DFT results

TASK predicts that a Si dangling bond (backed by three Si, a centre of the Pb family) with added OH near the interface of model 3 of the SiO2/Si(001) interface (0.9 Å from interface 1 on the Si side) (remark: one site in one model; one charge is only metastable; a lower structure may be missing; the passivant also bonds to other atoms; its rebonding leaves an atom further out short of a bond; its depth differs with its charge; the same calculation in HSE06 missed its lab check) has a transition level above valence band of Si (+2/+1) of -0.24 eV.